Compound; Symmetry; Functional; Imaginary part of the refractive index at 589 nm; n at 193 nm
VGeO₄; I4₁md, #109; PBEsol; 0.332; 2.204